Computed values

rev-vdW-DF2 predicts that face-centered cubic aluminum has an elastic constant C44 of 28.83 GPa. Experiment gives it a C44 of 28.34 GPa (single crystal, 298 K).

PW91 gives a sheet of AgBiP2Se6 (+3% biaxial strain in its plane) an E_vac − E_CBM of 4.5 eV.

r2SCAN gives CdLu2Pd2 [P4/mbm] a cell volume per atom of 21 Å³ per atom.

LDA predicts that Pb2ZrTiO6 [P4mm] (+2.4% biaxial strain in the (001) plane) has a ΔE vs. the undeformed cell of 10.02 meV atom⁻¹ and an average in-plane stress (tensile positive) of 5.285 GPa.

PET-OMAD-S (machine-learned potential) predicts that CuHf [R-3m] has a lowest ω_opt(Γ) (< 0 if imaginary) of 95.94 cm⁻¹.

PBE predicts that AgCaP [P-62m] (+1.5% uniaxial strain along [0001]) has a ΔE vs. the undeformed cell of 1.320 meV atom⁻¹ and a uniaxial stress σ (positive in tension) of 1.505 GPa.

PBEsol gives As2TiW [Imm2] (+0.5% biaxial strain in the (010) plane) (remark: without LO-TO splitting) a highest-frequency Γ mode without LO–TO splitting of 337 cm⁻¹.

PBEsol gives F3N3Sc4 [C2] (-1% uniaxial strain along [100]) a largest N–ligand distance in the first coordination shell of 2.274 Å and an average transverse strain of 0.470 %.

MS2 predicts that C3Pb3Si2 [Amm2] (remark: doubtful: it includes the strain energy of another functional's geometry) has an E_form of 1.2 eV per atom.

r2SCAN+D3(BJ)-ATM predicts that H3O9P3Sc2 [P6_3/m] (+3.6% biaxial strain in the (0001) plane) has a ΔE vs. the undeformed cell of 3.342 meV atom⁻¹ and an average in-plane stress (tensile positive) of 1.065 GPa.

PBEsol gives SeSnTeZn [P3m1] an E_form of -0.3 eV per atom.

PBEsol gives Ag3AsO3 [R3c] a lattice parameter a of 8.004 Å, a lattice parameter c of 10.41 Å, a density ρ of 7.701 g/cm3, an avg. NN distance rNN of 1.977 Å, a distance from silver to the closest atom in its first coordination shell of 2.238 Å and a largest Ag–ligand distance in the first coordination shell of 2.512 Å.